AgGaTe2 (I-42d), Zr substituting for Ag, 1 in 8 by MACE-MPA-0+D3(BJ) (machine-learned potential) -> substitution energy E_sub 0.42 eV